DFT results

Formula & System & Functional & Remark & ¹⁷O QCC (C_Q) [MHz] \\
\hline
reduced-density amorphous InGaZnO4 (ρ = 4.75 g cm⁻³) & O atom (bonded to 2 In and 1 Zn; 2.85 Å from the defect) at an O vacancy (charge 0; the missing O was bonded to 1 In and 2 Zn; nearest metals In at 2.0 Å, Zn at 2.2 Å, Zn at 2.6 Å, Ga at 3.1 Å and Ga at 3.3 Å) & LAK on r²SCAN geometries & such values missed their lab check; a learned potential made the glass; includes a lasting rearrangement of the glass & 4.41 \\